Task: estimate the DFT-r2SCAN result for CaGe [Pnma].
Answer: energy of formation -0.8 eV/atom

Task: estimate the DFT-r2SCAN result for Ga2ZnTa [P4/mmm].
Answer: density 10.48 g/cm³, energy above competing phases 116 meV/atom, cohesive energy 3.87 eV/atom and states at Fermi level 0.42 per eV per atom

Task: estimate the r2SCAN+rVV10 result for ZrLu2CaS6 [C2/m].
Answer: static permittivity that screens a point charge 14.7

Task: estimate the the study of a defect (r2SCAN, against HSE06's band edges) result for Al on the Ti site in Ti3GaNdPb2SrO12 [P1].
Answer: defect's formation energy in mid-gap, under the growth that favours it -0.01 eV

Q: What does DFT-PBEsol give for the Bi18In4BeZr30N (10-12) surface [P31m]?
A: The surface energy is 1.3 J/m2.

Task: estimate the DFT-r2SCAN result for PtCoP [Pmn2_1].
Answer: shear modulus 70 GPa and Young's modulus 186 GPa

Q: What does DFT-r2SCAN give for ZnNiLi2Sb2 [I-42d]?
A: The shear modulus is 31 GPa and the Young's modulus is 80 GPa.

Q: What does DFT-r2SCAN give for Sn2GeO6 [P4_2/mnm]?
A: The bulk modulus is 220 GPa.

Task: estimate the r2SCAN+rVV10 result for BiK3O [P2_1/m].
Answer: volume 31 Å³/atom

Q: What does r2SCAN+D4 give for BiAl5Si2Te4 [C2/m]?
A: The energy of formation is -0.2 eV/atom.

Q: What does DFT-r2SCAN give for Be3GePN5 [P-4]?
A: The bulk modulus is 225 GPa.

Q: What does r2SCAN+rVV10 give for Cd2Sb2O7 [Imma]?
A: The shear modulus is 88 GPa and the Young's modulus is 227 GPa.

Q: What does DFT-r2SCAN give for AuCa2C8 [R-3m]?
A: The energy of formation is -0.2 eV/atom.

Task: estimate the r2SCAN+rVV10 result for CaAs2O6 [P-31m].
Answer: bulk modulus 138 GPa

Task: estimate the DFT-HSE06 result for Lu15CuTi16O56 [C2/m].
Answer: calculated band gap 1.9 eV

Task: estimate the HSE06 with spin-orbit coupling where it matters, over all directions result for Ga4Al2O9 [C2/m] (carriers: electrons).
Answer: mean electron mass 0.37 m_e

Task: estimate the DFT-r2SCAN result for Be3MgO4 [I-42m].
Answer: volume 8 Å³/atom

Q: What does DFT-r2SCAN give for TbLu3Fe4Si8 [Pm]?
A: The shear modulus is 80 GPa and the Young's modulus is 202 GPa.

Q: What does the study of doping limits (r2SCAN+rVV10, against HSE06's band edges) give for B25C6N25 [Cm]?
A: The p-type doping limit above the valence-band top is -1.08 eV, the n-type doping limit below the conduction-band bottom is -0.45 eV and the higher doping limit is -0.45 eV.

Task: estimate the DFT-r2SCAN result for GaCa3O [Pm-3m] (spin-restricted).
Answer: calculated band gap 0.0 eV

Q: What does DFT-r2SCAN give for SnZrLu [P4/nmm]?
A: The density is 8.45 g/cm³, the energy above competing phases is -25 meV/atom, the cohesive energy is 5.07 eV/atom and the states at Fermi level is 0.49 per eV per atom.

Task: estimate the DFT-HSE06 result for RbSi2O3(AsO4) [P42/m].
Answer: calculated band gap 5.7 eV

Task: estimate the HSE06, as a correction to r2SCAN+rVV10 result for the (11-20) surface of 9R-SiC [R3m] (against: water).
Answer: ionisation energy by HSE06 6.39 eV and electron affinity by HSE06 3.19 eV
Experimentally, SiC (6H, P63mc) has an electron affinity of 3.45 eV. Experimentally, SiC (cubic, F-43m) has an ionisation energy of 7 eV (photoemission threshold).

Task: estimate the DFT-r2SCAN result for the (061) surface of CrB-type HfAl [Cmcm].
Answer: surface energy 2.0 J/m2

Task: estimate the DFT-r2SCAN result for Sc2ReB3 [Cmcm].
Answer: shear modulus 140 GPa and Young's modulus 333 GPa

Task: estimate the r2SCAN+U result for Sc2Co3Si3O12 [Ia-3d] (remark: the magnetic order is undecided).
Answer: largest atomic moment 2.71 μB, magnetisation 0.00 T and lead of parallel spins over the best other order 0.0 meV per magnetic atom

Q: What does DFT-r2SCAN give for Al2PtFe2 [I4/mmm]?
A: The volume is 13 Å³/atom.

Task: estimate the DFT-HSE06 result for Mg17Rb2Te18 [Cmm2].
Answer: calculated band gap 0.2 eV

Task: estimate the DFT-r2SCAN result for the (0001) surface of NaLaYAl7C7 [P3m1].
Answer: surface energy 0.7 J/m2

Task: estimate the r2SCAN+rVV10 result for the CdMgSe2 (112) surface [P-4m2].
Answer: surface energy 0.6 J/m2

Task: estimate the DFT-PBEsol result for Nb2W3Re3N12 [P-62m] (rich: N).
Answer: surface energy of the lowest termination of the easiest face at the N-rich limit 1.08 J/m² and work function of the lowest termination of the easiest face at the N-rich limit 7.41 eV

Q: What does DFT-r2SCAN give for La5InN4 [P63/mmc]?
A: The density is 6.78 g/cm³, the energy above competing phases is 26 meV/atom, the cohesive energy is 5.46 eV/atom and the states at Fermi level is 0.26 per eV per atom.